crystal & space group & system & theory & result \\
\hline
SbNbS$_4$ & P-6m2 & (0001) in-plane biaxial strain of -1% & DFT-LDA & volume 19.2 Å^3/atom \\
TaNbMo$_4$P$_6$ (tantalum niobium molybdenum phosphide) & Cm & (100) in-plane biaxial strain of -3% & r2SCAN meta-GGA & lattice constant a 11.48 angstrom; lattice constant b 6.255 angstrom; unit-cell parameter c 5.491 angstrom; ρ 8.093 g cm⁻³; ⟨d$_{NN}$⟩ 2.428 angstrom; minimum distance from Mo to its nearest neighbors 2.404 angstrom \\
Ce$_3$ZrO$_8$ (cerium zirconium oxide) & C2/c & (010) in-plane biaxial strain of +3.6% & DFT (PBEsol) & lattice constant a 11.02 angstrom; lattice constant b 10.52 angstrom; unit-cell parameter c 5.537 angstrom; ρ 6.620 g cm⁻³; ⟨d$_{NN}$⟩ 2.188 angstrom; minimum distance from O to its nearest neighbors 2.073 angstrom \\
HfSeS & P-3m1 & (0001) in-plane biaxial strain of -4.5% & DFT-LDA & calculated energy gap 0.00 eV \\
Sn$_2$Ge$_3$Si$_3$ & Pm & - & PET-OMat-S (machine-learned potential) & volume 25.4 Å^3/atom \\
molybdenum diboride & P6$_3$/mmc & - & DFT (PBEsol) & near-Fermi-level density of states (DOS, window half-width ≈ 0.2 eV) 0.207 states/eV per atom \\
HfW$_5$N$_6$ (hafnium tungsten nitride) & P-6m2 & - & PET-OMat-S (machine-learned potential) & bulk modulus 351 GPa \\
CuAu-ordered GaInP$_2$ & P-4m2 & (001) in-plane biaxial strain of +0.8% & DFT (PBEsol) & volume 22.8 Å^3/atom \\